{"formula": "Ag2Cu5", "sg": "R-3m, #166", "xc": "DFT-HSE06", "formation energy from the elements [eV atom⁻¹]": 0.08}
{"formula": "AlNi6Ga", "sg": "P4/mmm", "xc": "DFT-HSE06", "computed energy gap [eV]": 0.00}
{"formula": "rock-salt MgSe", "sg": "Fm-3m", "case": "at 2 GPa", "xc": "DFT-HSE06", "computed minimum direct band gap [eV]": 3.812, "experiment": "MgSe (zincblende, F-43m) at ambient pressure: band gap = 4.0 eV"}
{"formula": "Ge2SeTe", "case": "isolated sheet", "xc": "rev-vdW-DF2", "conduction band minimum below the vacuum level [eV]": 3.86}
{"formula": "Ta4Nb3W", "sg": "P4/mmm, #123", "case": "+1.6% uniaxial strain parallel to [100]", "xc": "DFT-PBEsol", "mean atomic volume [A^3/atom]": 17.4}
{"formula": "SnSiP2", "sg": "I-42d", "xc": "DFT-PBEsol", "wavenumber of the lowest-lying optical phonon at the Brillouin zone centre (negative if imaginary) [1/cm]": 56.79}
{"formula": "Sc2InS", "sg": "R-3m, #166", "case": "+1.5% uniaxial strain parallel to [1-100]", "xc": "DFT-HSE06", "density of states N(E) averaged over approximately EF ± 0.2 eV [states/eV per atom]": 0.375, "average Fermi velocity [10⁵ m/s]": 4.810, "strain energy [meV/atom]": 1.461, "uniaxial stress (tension positive) [GPa]": 1.567}
{"formula": "ScAu6Zn", "sg": "C2/m", "case": "P4/mmm order", "xc": "DFT-PBEsol", "density of states N(E) averaged over approximately EF ± 0.4 eV [states/eV per atom]": 0.499}
{"formula": "TlIn4I5", "sg": "R-3m, #166", "xc": "PBEsol0", "computed minimum direct band gap [eV]": 2.197, "modulus of rigidity (Hill average) [GPa]": 6.81, "polycrystalline Young's modulus (Hill) [GPa]": 18.05, "elastic stiffness c11 [GPa]": 26.56, "elastic stiffness c12 [GPa]": 9.70, "elastic stiffness c13 [GPa]": 15.51}
{"formula": "La3Ru2NiSn3", "sg": "P-62m, #189", "xc": "DFT-PBEsol", "wavenumber of the lowest-lying optical phonon at the Brillouin zone centre (negative if imaginary) [1/cm]": 65.84}
{"formula": "ZnRhSi2", "sg": "P4/nmm, #129", "case": "uniaxial strain ∥ [010]: +4.5%, transverse dimensions constant", "xc": "PET-OMAD-S (machine-learned potential)", "strain energy [meV/atom]": 12.54, "uniaxial stress (tension positive) [GPa]": 6.225}
{"formula": "NaSbSeTe", "sg": "R3m, #160", "xc": "DFT-HSE06", "mean atomic volume [A^3/atom]": 28.5}
{"formula": "HgSnBi2", "sg": "P42/mmc, #131", "xc": "DFT-HSE06", "computed energy gap [eV]": 0.00}
{"formula": "MoReS4", "sg": "P-6m2, #187", "xc": "r2SCAN+rVV10", "unit-cell edge length a [Å]": 3.202, "c lattice constant [Å]": 12.21, "volumetric mass density [g cm⁻³]": 6.283, "average nearest-neighbor distance [Å]": 2.401, "shortest S–X distance (X in the first shell) [Å]": 2.390, "distance from sulfur to the furthest atom in its first coordination sphere [Å]": 2.412}
{"formula": "C7H10O5", "sg": "P21, #4", "case": "under 6 GPa", "xc": "HSE06+D3(BJ)", "computed minimum direct band gap [eV]": 6.168}
{"formula": "niobium(IV) telluride (NbTe2)", "sg": "P63/mmc, #194", "case": "-1% isotropic strain within the (0001) plane", "xc": "rev-vdW-DF2", "density of states N(E) averaged over approximately EF ± 0.4 eV [states/eV per atom]": 0.662, "strain energy [meV/atom]": 2.312, "mean in-plane normal stress in the tension-positive convention [GPa]": -1.316}